DFT results

With mBEEF, we obtain for PdZrSrBaO6 (F-43m) (remark: doubtful: the cell and its end members may not have kept one structure) an excess enthalpy over a mechanical mixture of Fm-3m Ba2ZrPdO6 and Fm-3m Sr2ZrPdO6 of 4.552 meV per atom.